First-principles data

GAM predicts that TiCuSiP (space group No. 129) has an E_f of -0.56 eV/atom.

RPA@r2SCAN predicts that copper silver chromium oxide (CuAgCrO4) (space group No. 82) has an E_f of -1.08 eV/atom.

r2SCAN+rVV10 gives the Ni-Au-Ag-In compound NiAu2AgIn2 (space group No. 160) (remark: doubtful: it includes the strain energy of another functional's geometry) an E_f of 0.03 eV/atom.

PBEsol predicts that HfCo5 (space group Cmmm) has an E_f of -0.13 eV/atom.

BEEF-vdW gives lead mercury zinc sulfide (Pb3Hg2Zn3S8) (space group No. 156) (remark: doubtful: it includes the strain energy of another functional's geometry) an E_f of -0.44 eV/atom.

r2SCAN-L predicts that the Ca-Y-Ir-Ga compound CaYIr2Ga (space group No. 44) (remark: doubtful: it includes the strain energy of another functional's geometry) has an E_f of -0.79 eV/atom.

r2SCAN gives NiAgB2Cl8 (space group No. 164) an E_f of -0.73 eV/atom.

PET-MAD-S 1.6 (machine-learned potential) predicts that the W-Ru-Pt compound WRu2Pt (space group No. 38) has an E_f of -0.10 eV/atom.

MACE-MPA-0 (machine-learned potential) predicts that TiV2Mo (space group Fm-3m) has an E_f of -0.02 eV/atom.

r2SCAN+rVV10 gives ordered Ge0.5Sn0.5OBr (space group No. 99) an E_f of -1.07 eV/atom.

r2SCAN predicts that InMnGaCl6 (space group P312) (spins ferromagnetic) (remark: doubtful: it includes the strain energy of another functional's geometry) has an E_f of -1.31 eV/atom.

AM05 predicts that BaBiLiSSe2 (space group No. 63) (remark: doubtful: it includes the strain energy of another functional's geometry) has an E_f of -1.28 eV/atom.

PBEsol gives Hf4InC3 (space group P63/mmc) an E_f of -0.90 eV/atom.

PBEsol predicts that copper nickel molybdenum oxide (Cu2NiMoO6) (space group No. 146) has an E_f of -1.12 eV/atom.

r2SCAN+rVV10 predicts that Sn4Se5S3 (space group Pm) has an E_f of -0.49 eV/atom.

SOGGA predicts that Pt4GeSe5 (space group No. 166) (remark: doubtful: it includes the strain energy of another functional's geometry) has an E_f of -0.07 eV/atom.

AM05 predicts that the Sc-Co compound ScCo5 (space group No. 191) (remark: doubtful: it includes the strain energy of another functional's geometry) has an E_f of -0.07 eV/atom.

LDA predicts that iron nickel boride (FeNi7B4) (space group No. 35) (remark: doubtful: it includes the strain energy of another functional's geometry) has an E_f of -0.37 eV/atom.

MS0 gives the Fe-In compound FeIn4 (space group No. 229) an E_f of 0.07 eV/atom.

HSE06 predicts that lithium nickel iodide (LiNiI4) (space group No. 10) (remark: doubtful: it includes the strain energy of another functional's geometry) has an E_f of -0.68 eV/atom.

BLYP predicts that YGeTaO6 (space group No. 163) (remark: doubtful: it includes the strain energy of another functional's geometry) has an E_f of -2.69 eV/atom.

LDA predicts that hafnium cobalt zinc germanide (HfCo4Zn2Ge) (space group No. 123) (remark: doubtful: it includes the strain energy of another functional's geometry) has an E_f of -0.35 eV/atom.

HSE06 predicts that ordered MgBe2Se1.5Te1.5 (space group No. 156) has an E_f of -0.77 eV/atom.

MS1 gives Zr2Nb2CN (space group No. 156) an E_f of -0.78 eV/atom.

PBEsol+D3 predicts that the Mg-In compound Mg7In (space group No. 187) (remark: doubtful: it includes the strain energy of another functional's geometry) has an E_f of -0.06 eV/atom.

HSE06 predicts that YTiCu6 (space group Pmm2) (remark: doubtful: it includes the strain energy of another functional's geometry) has an E_f of -0.08 eV/atom.

When RuS2 (Pa-3) is measured, the formation enthalpy is -48.1 kcal/mol (298 K). PET-MAD-S 1.6 (machine-learned potential) gives laurite (RuS2) (remark: doubtful: it includes the strain energy of another functional's geometry) an E_f of -0.72 eV/atom.

HSE06 predicts that tin cadmium telluride (Sn5CdTe6) (space group No. 12) (remark: doubtful: it includes the strain energy of another functional's geometry) has an E_f of -0.29 eV/atom.

r2SCAN gives the Cd-In-Sn compound Cd2InSn (space group No. 11) an E_f of 0.08 eV/atom.

PBEsol gives sodium radium rhenium oxide (NaRa2ReO6) (space group No. 225) an E_f of -2.32 eV/atom.

PBEsol predicts that the Mo-Cr compound Mo2Cr3 (space group No. 139) has an E_f of 0.08 eV/atom.

r2SCAN predicts that titanium iridium germanide (TiIrGe) (space group No. 187) has an E_f of -0.75 eV/atom.